Computed values

Compound & Symmetry & System & Method & Remark & Result \\
\hline
the reaction CH3CH* → CH3C* + H* on Si-terminated tetragonal WSi2(112) & - & - & harmonic transition-state theory on r2SCAN+rVV10//rev-vdW-DF2 & the same calculation in rev-vdW-DF2 missed its lab check on barriers; the surface itself rearranges & 200 °C forward rate constant, log10(k/s⁻¹) 5.2; 300 °C forward rate constant, log10(k/s⁻¹) 6.6; 400 °C forward rate constant, log10(k/s⁻¹) 7.6 \\
elementary step Rh(CH2CHCH2)(CO)2* + O* → Rh(CH2CHCH)(CO)2* + OH* on Rh(211) & - & - & RPBE//rev-vdW-DF2 & - & ETS − EIS, with the reactants adsorbed separately as the initial state 1.57 eV \\
pair of neutral Nb and Te atoms in vacuum & - & projectile: Nb, target: Te at rest, energy: lab frame, scattering: classical, potential: repulsive part, state: lowest found & scalar-relativistic r2SCAN & not checked against measurements & nuclear stopping cross-section Sn(E) at E = 173 eV 472 eV Å²; nuclear stopping cross-section Sn(E) at E = 518 eV 880 eV Å²; nuclear stopping cross-section Sn(E) at E = 1728 eV 1600 eV Å²; nuclear stopping cross-section Sn(E) at E = 5184 eV 2590 eV Å² \\
c-In2O3 & - & F(O)-Mg(In), most stable configuration of each charge state & HSE06 & not checked against measurements & formation energy relative to the unstrained crystal at -1.5% hydrostatic volume strain, defect charge 0 -56 meV; formation energy relative to the unstrained crystal at +1.5% hydrostatic volume strain, defect charge 0 47 meV; formation energy relative to the unstrained crystal at -2% biaxial strain in the (001) plane, most stable orientation, defect charge 0 -92 meV; formation energy relative to the unstrained crystal at +2% biaxial strain in the (001) plane, most stable orientation, defect charge 0 39 meV; strain-induced shift in formation energy for the lowest-energy defect orientation, uniaxial stress along [110], -1% strain, q = 0 -24 meV; strain-induced shift in formation energy for the lowest-energy defect orientation, uniaxial stress along [110], +1% strain, q = 0 3 meV \\
Ti(N(CH3)2)2Cp adsorbed on Al-terminated γ-TiAl(110) & - & - & rev-vdW-DF2 & - & nearest-neighbour Ti_ads–Al_surf distance 2.97 Å; shortest adsorbate-surface Ti-Ti bond length 3.05 Å; nearest-neighbour N_ads–Al_surf distance 1.96 Å; longest titanium-nitrogen bond length in the adsorbate 2.30 Å; longest carbon-nitrogen bond length in the adsorbate 1.48 Å; longest titanium-carbon bond length in the adsorbate 2.43 Å \\
Hf0.5Zr0.5O2:Y (6.25 cat%) in the monoclinic P21/c phase with compensating V_O on 1.56% of sites & - & cell and ions relaxed to zero stress, single Hf15Zr15Y2O63 SQS cell & HSE06 on r2SCAN+rVV10 geometries & not checked against measurements & calculated Eg (counting any defect levels) 5.24 eV \\
clean Ru(0001) vs. amorphous SiO2 with 4.1 OH/nm² & - & initial uptake of Mo(C6H6)2 with no inhibitor, partial pressure of the precursor: 10 Pa & transition-state theory on r2SCAN+rVV10 (no better than guessing on published processes) & this method missed its lab check on sticking probabilities; first steps on ideal surfaces, not a film's selectivity; one patch of a glass that a learned potential made; the limits are for a further step that takes 1 s or no time; the slab has a lower form; this approach missed its lab check on selectivity; uptake on Ru(0001) may be too high; uptake on SiO2 may be too low & lower bound on the orders of magnitude by which uptake is faster on Ru(0001) than on SiO2 at 150 °C 4.4; lower bound on the orders of magnitude by which uptake is faster on Ru(0001) than on SiO2 at 250 °C 4.4; lower bound on the orders of magnitude by which uptake is faster on Ru(0001) than on SiO2 at 350 °C 4.4; orders of magnitude by which uptake on Ru(0001) is faster than on SiO2 at 150 °C, upper limit 7.3; orders of magnitude by which uptake on Ru(0001) is faster than on SiO2 at 250 °C, upper limit 9.4; orders of magnitude by which uptake on Ru(0001) is faster than on SiO2 at 350 °C, upper limit 10.7 \\
inverse spinel Zn2SnO4 & P4122, tetragonal & Sb(Zn), substitutional on Wyckoff letter c (multiplicity 4), oxygen coordination number 4, mean neighbour distance 1.99 Å & HSE06 & - & Sb–O nearest-neighbour bond length for charge +3 1.88 Å; off-center distance of the Sb dopant, charge state +3 0.00 Å; Sb–O nearest-neighbour bond length for charge +1 2.07 Å; off-center distance of the Sb dopant, charge state +1 0.02 Å \\
amorphous In-Ga-Zn oxide (In:Ga:Zn = 2:1:1) & - & In atom (bonded to 5 O and 1 H; to 5 O without the defect; 1.95 Å from the defect) at an O vacancy holding one H (charge -1; as H on metal; the missing O was bonded to 1 In and 2 Ga; nearest metals Ga at 1.9 Å, In at 2.0 Å, Ga at 2.7 Å, Zn at 3.1 Å and Zn at 3.3 Å) & r2SCAN & not checked against measurements; a learned potential made the glass; it may ionize in a larger cell; metals trap two of the electrons, and in HSE06 such forms are almost never as stable as charge +1; without the cell's charged background, about 0.2 eV higher per unit of positive charge; with the core hole its sign may differ & initial-state In 1s core-level binding energy shift relative to the In average in the defect-free film 0.75 eV; defect-induced initial-state shift in the In 1s binding energy of the same atom 0.46 eV \\
LaIr3 & R-3m & r2SCAN structure & r2SCAN + spin-orbit coupling + Boltzmann transport with a constant mean free path & the same calculation in r2SCAN missed its lab check & ordinary low-field Hall coefficient RH for B ∥ a at 295 K (negative for electrons) 1.88 ×10⁻¹⁰ m³/C; ordinary Hall coefficient R0 in the low-field limit (T = 295 K, H ∥ c, negative for electrons) -0.450 ×10⁻¹⁰ m³/C; directionally averaged low-field Hall coefficient R0 at T = 295 K 1.10 ×10⁻¹⁰ m³/C \\
clean Ru(0001) surface & - & reaction [C4H8S]H* + RuO4 → [C4H8S]ORuO2(OH)* at a full inhibitor layer of butanethiol (bound by BuSH → C4H9S* + ½ H2; 5.7 per nm²), 1.57 nm² of surface per supercell & optB88-vdW//r2SCAN+rVV10 & not checked against measurements & TS energy relative to separated reactants 0.10 eV; reaction energy to the adsorbed products, relative to the separated reactants -1.62 eV \\
2H-WSe2 & - & O(Se)-V(Se), 2H polytype, at the measured lattice, charge 0, atom: Se with 3 W at 2.52 to 2.56 Å and 1 O at 3.21 Å, 3.2 Å from the defect & r2SCAN & - & ground-state Bader charge of Se -0.53 e; Bader charge difference Δq of Se (defective minus pristine crystal) 0.02 e \\
A-La2O3 & - & Si(i) & DD-RSH-CAM & - & Si–O nearest-neighbour bond length for charge +4 1.61 Å; Si–O nearest-neighbour bond length for charge +2 1.68 Å; Si–O nearest-neighbour bond length for charge 0 1.71 Å \\
gas-phase dissociative ionization e⁻ + AlMe3(NHMe2) → AlMe2(NHMe2) + CH3⁺ + 2 e⁻ & - & - & ωB97M-V//ωB97X-D3(BJ) & not checked against measurements & thermodynamic threshold (T = 0 K) 13.56 eV \\
RuAl(110) (clean surface) & - & C atom (bonded to 3 C and Ru; one of 3 alike) of intact adsorbed (2,4-dimethylpentadienyl)(ethylcyclopentadienyl)ruthenium, surface coverage 1.00 nm⁻² & RPBE ΔSCF on r2SCAN+rVV10 geometries & its lab check passed, but had no case like this; partly dissociated, with a bond stretched by over 18% & C 1s BE (vs. EF, one-point calibration to experiment) 284.39 eV \\
gaseous InBr3(SMe2) & - & name: tribromo(dimethyl sulfide)indium & ωB97X-D3(BJ) & - & minimum In–Br distance between central atom and ligand 2.450 Å; longest In(center)–Br(ligand) distance 2.466 Å; distance between the indium and sulfur atoms 2.574 Å; minimum Br-In-Br angle 115 degrees; maximum Br–In–Br valence angle 121 degrees; narrowest Br–In–S angle 99 degrees \\